hydroxylated monoclinic HfO2(-111), with 2.3 terminal OH and 2.3 bridging OH per nm², tricarbonyl(trimethylenemethane)ruthenium adsorbed, 1.31 nm² cell
functional: ωB97M-V//r²SCAN+rVV10
remark: not checked against measurements
molecular ΔE$_{ads}$ (negative for binding): -0.95 eV